DFT results

With PET-MAD-S 1.6 (machine-learned potential), we obtain for PdCu₄Au₂ (P-4m2) a Hill-averaged shear modulus GH of 38.63 GPa, an isotropic Young's modulus in the Voigt–Reuss–Hill (VRH) scheme of 105.3 GPa, an elastic constant C11 of 163.9 GPa, an elastic constant C12 of 115.0 GPa, an elastic constant C13 of 113.3 GPa and an elastic constant C33 of 145.5 GPa. With GGA-PBEsol, we obtain for La2Co2NiPt (Pmma) (1 + 1 superlattice) a mean bond length at the Pt site for 3-fold coordination of 2.472 Å. With GGA-PBEsol, we obtain for BaSr₂Mg (P4mm) a ΔEf of -0.03 eV/atom. With PET-OMat-S (machine-learned potential), we obtain for V₂CrAl (P4₂/mmc) an atomic volume of 13.3 Å^3/atom. Calculations on SrZn2Bi2 (I4/mmm) with r²SCAN yield an atomic volume of 27.4 Å^3/atom. With GGA-PBEsol, we obtain for LaCoInGaBi (Pmm2) (superlattice, 2/2 stacking) a θD^el of 214.6 K. Calculations on ordered Mo₀.₅W₀.₅Pt₂ (Pmmm) (superlattice, 1/1 stacking) with PBEsol+DMFT yield a maximum PM-phase persistent d-shell moment of 0.138 μ_B, a largest instantaneous d-shell magnetic moment of 1.790 μ_B and a quasiparticle mass renormalization of 1.048. Calculations on MoCr₂ (Fd-3m) with r²SCAN yield a density of 8.611 g/cm^3, a mean distance to the closest neighbouring atom of 2.526 Å, an a of 6.757 Å and a mean bond length at the Mo site for 16-fold coordination of 2.832 Å.